First-principles data

compound, symmetry, system, theory, remark, result
solid Cr(C10H12O2)(CO)3 (C10H12O2 has SMILES CC1(c2ccccc2)OCCO1), -, "crystalline molecular solid, P-1 symmetry, primitive-cell Z = 2", rev-vdW-DF2, -, density 1.640 g/cm³; lowest optical phonon wavenumber at Γ 30 cm-1
solid C4H10BCl3O (SMILES CC[O+](CC)[B-](Cl)(Cl)Cl), -, "molecular crystal, space group Pbcn, 8 formula units per primitive cell", rev-vdW-DF2, -, density 1.506 g/cm³; shortest lattice constant 11.365 Å; middle lattice constant 11.716 Å; longest lattice constant 12.670 Å; lowest optical phonon wavenumber at Γ 20 cm-1
NiSi, Pnma, "randomly placed W atoms on Ni sites, 12.0 per 100 lattice sites, or 24% of the Ni sites", GGA-PBEsol, "a cell changed shape, which a film might not allow", density 7.65 g/cm³; volume change from the perfect crystal with as many sites (uncertain by 0.5 points or more) 7.1 %
solid In(C9H15O2)3 (C9H15O2 has SMILES CCCCC(C(C)=O)=C(C)[O-]), -, "hypothetical P-1 molecular crystal with 2 formula units in the primitive cell, packing taken from the Co analog", rev-vdW-DF2, -, density 1.385 g/cm³